Calculated properties

| Crystal | Symmetry | Theory | Result |
|---|---|---|---|
| YSc2RhIn3Ge2 | Amm2 | r2SCAN meta-GGA | mean atoms-in-molecules (AIM) charge on Y 1.60 e; mean atoms-in-molecules (AIM) charge on Sc 1.52 e; mean atoms-in-molecules (AIM) charge on Rh -1.45 e; mean atoms-in-molecules (AIM) charge on In -0.02 e; mean atoms-in-molecules (AIM) charge on Ge -1.56 e |
| K2UPuS4 | P2/m | r2SCAN+rVV10 | mean atoms-in-molecules (AIM) charge on K 0.80 e; mean atoms-in-molecules (AIM) charge on U 1.97 e; mean atoms-in-molecules (AIM) charge on Pu 1.76 e; mean atoms-in-molecules (AIM) charge on S -1.33 e |
| CaZn5Al7 | Imm2 | r2SCAN meta-GGA | mean atoms-in-molecules (AIM) charge on Ca 1.32 e; mean atoms-in-molecules (AIM) charge on Zn -0.66 e; mean atoms-in-molecules (AIM) charge on Al 0.28 e |
| Pd5AgBi | P4/mmm | r2SCAN meta-GGA | mean atoms-in-molecules (AIM) charge on Pd -0.16 e; mean atoms-in-molecules (AIM) charge on Ag 0.16 e; mean atoms-in-molecules (AIM) charge on Bi 0.64 e |